First-principles data

At the r2SCAN+rVV10 level, a gain peak (mostly the antisymmetric N-H stretch of NH2 bonded to Si; the lower in wavenumber of 2 such) in the infrared difference spectrum (after less before, reacting groups only, field normal to the surface, 20 cm-1 line width) of the step N-H* + HfCl4 → N-HfCl3* + HCl on α-cristobalite SiO2(101) with 4.9 NH2 per nm² (1.6 nm² cell) (remark: not checked against measurements; one of several forms of this termination; the product may have lower forms) shows an infrared intensity gained (per cell, as that of one line of the same height) of 3.2 km/mol.
At the HSE06 (partly with r2SCAN force constants) + T-matrix and Boltzmann transport level, Mg_C in 3C-carborundum (F4̄3m, no. 216) (q = +4, Mg relaxed into a vacancy–Mg_i-like complex, phonon–electron scattering omitted, n_def = 1 × 10^20 cm^-3) (remark: the same calculation in r2SCAN missed its lab check on dopants that give free carriers; the defect's scattering is probably a little low; may not be converged in the phonon mesh; from a small supercell, whose images affect the defect strongly) shows a lattice thermal conductivity at 200 K of 244 W/(m K), a lattice thermal conductivity at 400 K of 148 W/(m K) and a lattice thermal conductivity at 600 K of 111 W/(m K).
At the PBEsol (partly with r2SCAN force constants) + T-matrix and Boltzmann transport level, a vacancy on O's site in bixbyite In2O3 (Ia-3) (charge +2, no free-carrier scattering) (remark: the same calculation in r2SCAN missed its lab check on dopants that give free carriers; the defect's scattering is probably a little low; the change in the bonds probably reaches beyond the atoms calculated; a lower structure may have been missed; this charge state may not be the stable one) shows a threshold defect concentration (lowering the lattice thermal conductivity at 300 K by 10%) of 7e+19 cm⁻³.
According to rev-vdW-DF2//PBE0-D3(BJ), the gas-phase reaction ZnBr2 → ZnBr + Br has a reaction enthalpy at 298 K of 355.6 kJ/mol.
According to rev-vdW-DF2, CH₂OH adsorbed on Mo(110) already carrying 10.7 F adatoms per square nanometre (slab cell with a surface area of 1.12 nm²) (remark: this method missed its lab check on clean surfaces; the layer rearranges into a higher form than its reference, and a lower one may exist; the layer has a lower arrangement that the search missed) has a formation energy (against CH4(g), H2O(g) and H2(g)) of 0.71 eV and a change in adsorption energy from the clean surface (positive if weaker) of 0.23 eV.
At the a collision-limit estimate on ωB97M-V//PBE0-D3(BJ) level, the gas-phase reaction HfEt2 → HfEt + Et (remark: not checked against measurements) shows a log10 of an upper bound on the high-pressure rate constant in s⁻¹ (200 °C) of -11.1, a log10 of an upper bound on the high-pressure rate constant in s⁻¹ (300 °C) of -5.8 and a log10 of an upper bound on the high-pressure rate constant in s⁻¹ (400 °C) of -2.1.
According to HISS, Os_C in carbon (Fd3̄m, no. 227) (μ_tot(q = 0) = 0 μB, μ_tot(q = -1) = 1 μB) (remark: from an extrapolated curve; such barriers missed their lab check, and real ones can be far lower) has a classical capture barrier from the configuration-coordinate curves (electron capture at charge 0) of 0.05 eV.
According to PBE0-D3(BJ)//ωB97X-D3(BJ), the gas-phase protolysis NbF5 + HCOOH → Nb(HCOO)F4 + HF (remark: the same calculation in ωB97M-V missed its lab check on transition metals' reaction enthalpies) has a reaction enthalpy at 298 K of 13.8 kJ/mol.